First-principles data

monoclinic (P21/c) ZrO2 with La on 3.12% of the cation sites and Cl on 1.56% of the anion sites (stress-free, one quasi-random Zr31LaO63Cl cell) was studied in r²SCAN+rVV10, where its average effective coordination number of Cl equals 3.3 and its mean bond length of chlorine atoms equals 2.578 Å.
cation-anion co-doped m-ZrO2 (P21/c), Sc on 3.12% of cation sites, Cl on 1.56% of anion sites (0 GPa, Zr31ScO63Cl quasirandom supercell, single configuration) was studied in r²SCAN+rVV10, where its average effective coordination number of Cl equals 3.1 and its mean bond length of chlorine atoms equals 2.483 Å.